1. LaCu₂Ge₂ (space group I4/mmm, #139), (100)-oriented surface, 4.2 Å thick: DFT-PBE work function 3.92 eV
2. TiTaAl₄ (space group Amm2, #38), (010)-oriented surface, 3.9 Å thick: DFT (r2SCAN) work function 4.17 eV